Simulation summary

* ZnVN2 in R-3m: DFT-PBEsol (remark: without LO-TO splitting) maximum zone-center phonon frequency (no LO-TO splitting) 661 cm-1
* Li2TeI6 in P-31m: rVV10 (remark: without LO-TO splitting) maximum zone-center phonon frequency (no LO-TO splitting) 226 cm-1
* W3MoS3Se5 in P3m1: rVV10 (remark: without LO-TO splitting) maximum zone-center phonon frequency (no LO-TO splitting) 394 cm-1
* ordered In0.5Ga0.5Sb in R3m: DFT (r2SCAN) (remark: without LO-TO splitting) maximum zone-center phonon frequency (no LO-TO splitting) 214 cm-1